| Crystal | Space group | Case | Method | Remark | Activation energy of diffusion at a fixed vacancy concentration [eV] |
|---|---|---|---|---|---|
| TiAlN₂ | I4₁/amd, tetragonal | vacancy-assisted Ir migration, alloy with ordered site occupancy, diffusing atom at a N lattice site, forming a pair with a missing N atom | optB86b-vdW on r²SCAN geometries | the same calculation in r2SCAN missed its lab check | 2.39 |
| Mo₃Al | Pm-3n, cubic | vacancy-assisted La migration, replacing molybdenum, with a molybdenum-site vacancy as its partner | PBEsol on r²SCAN geometries | the same calculation in r2SCAN missed its lab check | 2.36 |